First-principles data

When KNa$_{2}$H$_{3}$F$_{6}$ in C2/m is calculated with GGA-PBEsol, the bulk modulus is 29 GPa.
We ran PET-MAD-S 1.6 (machine-learned potential) on K$_{2}$GaF$_{5}$ in P4/mmm and found that its bulk modulus is 29 GPa.
When Hf2WPt in Fm-3m is calculated with MACE-MPA-0 (machine-learned potential), the bulk modulus is 206 GPa.
We ran MACE-MPA-0+D3(BJ) (machine-learned potential) on InGa$_{3}$Sb$_{2}$As$_{2}$ in Pm and found that its bulk modulus is 54 GPa.
When Mg3RuNi2In3 in P-62m is calculated with MACE-MPA-0 (machine-learned potential), the bulk modulus is 71 GPa.
We ran HSE on HfZn2Si in P4/mmm and found that its bulk modulus is 116 GPa.
When Al$_{4}$NP$_{2}$Sb in P-4m2 is calculated with GGA-PBEsol, the bulk modulus is 89 GPa.
When LaInSe$_{3}$ in P2$_{1}$/m is calculated with GGA-PBEsol, the bulk modulus is 43 GPa.
We ran MACE-MPA-0 (machine-learned potential) on NbNiCo4 in F-43m and found that its bulk modulus is 242 GPa.
When TiMo$_{2}$Se$_{6}$ in P3m1 is calculated with HSE06+D3(BJ), the bulk modulus is 62 GPa.
When TaV5Sn6 in Immm is calculated with PET-MAD-S 1.6 (machine-learned potential), the bulk modulus is 98 GPa.
When Co$_{3}$IrGe$_{4}$ in Pm is calculated with GGA-PBEsol, the bulk modulus is 182 GPa.
When Ti$_{6}$As in P-31m is calculated with GGA-PBEsol, the bulk modulus is 100 GPa.
When SbTe$_{3}$ in P4/mmm is calculated with GGA-PBEsol, the bulk modulus is 59 GPa.
We ran GGA-PBEsol on Ag$_{4}$Al in Immm and found that its bulk modulus is 118 GPa.
We ran GGA-PBEsol on CdZn$_{3}$SnO$_{6}$ in R3m and found that its bulk modulus is 138 GPa.